First-principles data

HSE06 hybrid DFT gives Li2Mn(CO3)F2 (space group Pbam) a computed band gap of 5.71 eV.